DFT results

Pt-In compound Pt<sub>2</sub>In<sub>3</sub> (space group P-3m1, #164) by DFT (LDA) -> near-Fermi-level density of states (DOS, window half-width ≈ 0.4 eV) 0.236 states/eV per atom